First-principles data

Task: estimate the DFT-PBE result for Y2Sc4In2CN7 (Fdd2) (far pair).
Answer: shortest distance between the two C atoms 5.727 Å